Computed values

[r2SCAN] tetragonal Ca2InSnN [No. 123]: number of 5s electrons per indium atom in filled states = 1.2, occupied In 5s band center relative to the Fermi level = -5.37 eV, number of 5p electrons per indium atom in filled states = 1.6, occupied In 5p band center relative to the Fermi level = -2.97 eV, number of 5s electrons per tin atom in filled states = 1.6, occupied Sn 5s band center relative to the Fermi level = -6.83 eV